Calculated properties

RbLuSeTe in Pmm2 | PBE (remark: doubtful) | hole mass (harmonic mean over directions): 0.921 m_e
ScGa2AlO6 in R3 | PBEsol | hole mass (harmonic mean over directions): 2.173 m_e